First-principles data

Compound, Case, Theory, Remark, Spin moment change Δm_s of the FM slab on coating [μB per molecule]
clean Co(0001), "ordered monolayer of the carboxylic acid C3H6O2 (R-COOH → RCOO* + ½ H2, R = ethyl), 4.76 molecules/nm², 1 per cell", r²SCAN+rVV10 on rev-vdW-DF2 geometries, not checked against measurements; uncertain by about 0.2 μB, 0.2